Computed values

compound, space group, case, theory, ΔE_f [eV]
ordered Cd0.5Hg0.5Se0.5Te0.5, P3m1, "Hg_Te[0] (next to 1 Cd and 3 Hg), relative to the pure elements, supercell of 32 atoms", r2SCAN, 1.5